DFT results

r2SCAN predicts that Ag3 K1 Se4 Zr1 in P-43m, no. 215 (remark: without LO-TO splitting) has a highest phonon wavenumber at q = 0 (without LO–TO splitting) of 283 1/cm.
HSE06 gives TiWSe2Te2 in P-6m2 a calculated band gap Eg of 0.00 eV.
HSE06+BSE gives matlockite-type BaFI in P4/nmm, no. 129 a 589 nm refractive index with excitonic contributions included of 2.050.
HISS predicts that palmierite-type Ba₃Nb₂O₈ in R-3m, no. 166 (biaxially strained by -2.4% in the (0001) plane) has a calculated band gap Eg of 6.97 eV.
AM05 predicts that Cs1 K1 Mg4 Rb2 Sb4 in I4mm, no. 107 has a volume of 34.2 Å³/atom.
r2SCAN predicts that Ag1 Au1 In2 in P-3m1, no. 164 (constrained to the PdAuIn₂ lattice) (remark: doubtful) has a ρ0 × λ (∥ c) of 9.761 10⁻¹⁶ Ω m².
r2SCAN+D3(BJ) gives Hf2 S2 Se4 Zr1 in P3m1, no. 156 a D_calc of 6.274 g/cm^3, an average distance from each atom to its closest neighbor of 2.618 Å, a lattice parameter a of 3.723 Å, a unit cell dimension c of 18.26 Å and a mean distance d_avg of the 6 nearest atoms from the Hf site of 2.636 Å.
LDA predicts that Ga1 In4 P5 in I-4, no. 82 has a me* of 0.05 m₀.
HSE06 gives Ag1 Cd2 Zn1 in P4mm, no. 99 (constrained to the Au₂AgZn lattice) an electronic DOS in a window of about ±0.2 eV centered on the Fermi energy of 0.170 states/eV per atom.
HSE06 predicts that N3 Nb5 Ta1 in Cm, no. 8 has an electronic DOS in a window of about ±0.2 eV centered on the Fermi energy of 0.291 states/eV per atom.
r2SCAN predicts that Au3 In1 in P4/mmm, no. 123 has a lowest zone-center optical phonon frequency (negative if imaginary) of 45.71 1/cm.
r2SCAN gives N3 Sc2 Zr1 in I4/mmm, no. 139 a D_calc of 5.332 g/cm^3, an average distance from each atom to its closest neighbor of 2.238 Å, a lattice parameter a of 3.204 Å, a unit cell dimension c of 13.54 Å and a mean distance d_avg of the 6 nearest atoms from the Zr site of 2.261 Å.